Computed values

According to HSE06, interstitial O near the Al2SiO5/GaN(0001) interface (1.3 Å into the GaN from interface 2, the N face, (000-1), of GaN against Al2SiO5, bonded to 4 Ga at charge +2, bonded to 3 Ga at charge -2) (remark: one site in one model; a metastable level; this method missed its lab check) has a defect transition level above the valence band of GaN for charge +1 → 0, without lattice relaxation after the transition of 2.38 eV, a reorganisation energy released in charge state 0 after vertical charge transition from +1 of 1.20 eV, a defect transition level above the valence band of GaN for charge 0 → +1, without lattice relaxation after the transition of 0.10 eV, a reorganisation energy released in charge state +1 after vertical charge transition from 0 of 1.09 eV and a ΔQ (+1/0) of 3.1 amu^½ Å.